PBEsol gives a neutral Pt vacancy (V_Pt) (site 3 of 3) in Sr2Pt4Al3Si in C222, No. 21 (30-atom simulation cell) an average DOS within approximately ±0.4 eV of the Fermi level of 0.511 states/eV per atom.
r2SCAN gives a neutral Ag vacancy (V_Ag) (next to 8 Ag, 2 Au and 1 Sn) in Au3Ag7Sn in P3m1, No. 156 (33-atom simulation cell) a mean outward NN displacement Δr around the defect of -0.037 Å and a maximum atomic displacement in the host lattice of 0.079 Å.
vdW-DF2 predicts that TlTe (thallium monotelluride) in C2/c, No. 15 (remark: doubtful) has an average DOS within approximately ±0.4 eV of the Fermi level of 0.294 states/eV per atom.
r2SCAN gives the (110) surface of NbWMo3 in I4mm (6.7 Å film) an E_vac − EF of 4.69 eV.
HSE06 gives a neutral Al vacancy (V_Al) (next to 8 Cu and 4 Ti) in TiCu4ZnAl2 in P4/mmm, No. 123 (32-atom host supercell, chemical potentials taken from the elemental phases) (remark: doubtful: it includes the strain energy of another functional's geometry) a formation energy E_f of 2.74 eV.
HSE06 gives Pb substituting for Sn (Pb_Sn) (next to 1 Ge and 3 Si) in ordered Si0.5Ge0.1875Sn0.3125 in P1, No. 1 (1 out of 10) a computed largest energy gap near the Fermi level of 0.591 eV and a computed HOMO-LUMO gap of 0.591 eV.
PBEsol predicts that Ba2CdAsBi in Cmc21, No. 36 has a formation enthalpy of -0.88 eV atom⁻¹.
GW (G₀W₀@r2SCAN) gives N substituting for O (N_O) (site 1 of 2) in CrPO4F in C2/c, No. 15 (1 out of 16) (remark: doubtful) a computed largest energy gap near the Fermi level of 1.073 eV.
PBEsol gives the (100) surface plane of ordered Hf0.5Ti0.5Si2 in Pmma, No. 51 (thickness t = 9.0 Å) a surface energy per unit area of 1.77 J m⁻².
vdW-DF2 predicts that Ti5Pt4Pd in P4/mmm, No. 123 has an average DOS within approximately ±0.2 eV of the Fermi level of 1.100 states/eV per atom.
HSE06 predicts that ZrSnS3Se in Pm, No. 6 has a computed band gap of 0.54 eV.
MS-PBEl gives the (110) surface plane of ordered LaIn0.5Ga0.5 in P4/mmm, No. 123 (thickness t = 8.0 Å) (remark: doubtful: it includes the strain energy of another functional's geometry) a surface energy per unit area of 0.84 J m⁻².
PBEsol predicts that Ti substituting for Bi (Ti_Bi) in a sheet of SrBiSe2F (1 out of 4) (remark: doubtful) has an E_vac − EF of 4.34 eV.
r2SCAN+D3(BJ) gives a sheet of Hf2ZrSnS8 in C2/m (3 layers) an ionization energy of 6.81 eV.
HSE06+D3 predicts that a nanosheet of WMoS3Se in Pmc21, No. 26 (2 ML) has an energy of cleavage of 0.38 J m⁻².
PBEsol gives Na2AgPO4 in I-42m a Debye temperature derived from elastic moduli of 332.9 K.
rVV10 gives BaBi2F12 in P-1, No. 2 (remark: without LO-TO splitting) a top zone-centre optical mode of 553 cm-1.
MS2 predicts that a nanosheet of In2GaV3C3Ge3 (remark: doubtful: it includes the strain energy of another functional's geometry) has an enthalpy of mixing from the two-dimensional end members InVCGe and GaVCGe of the same structure type of -10.29 meV per atom.
N12 gives the (101) surface plane of FeRh3Al2 in P4/mmm, No. 123 (thickness t = 8.4 Å) a magnetization M of 0.69 μB/atom.
PBEsol predicts that the (110) surface plane of B2 PtAl (thickness t = 6.5 Å) has an E_vac − EF of 4.84 eV.
GFN1-xTB (tight binding) predicts that Ge11C in C2, No. 5 has a computed largest energy gap near the Fermi level of 0.327 eV and a computed HOMO-LUMO gap of 0.327 eV.
r2SCAN+rVV10 gives LaScPd10Ge4 in C2/m an average DOS within approximately ±0.4 eV of the Fermi level of 0.443 states/eV per atom.
r2SCAN gives Ge substituting for As (Ge_As) in ordered AlP0.5As0.5 in P-6m2, No. 187 (1 out of 9) a length of lattice vector a of 3.653 Å, a c lattice constant of 5.902 Å, a doped-site bond distance d_avg, averaged over the 6 nearest neighbours of 2.626 Å and a per-atom volume change ΔV/V0 of 0.286 %.
PBEsol gives the (010) surface of CaRhBi in Pnma (9.3 Å film) an E_vac − EF of 3.64 eV.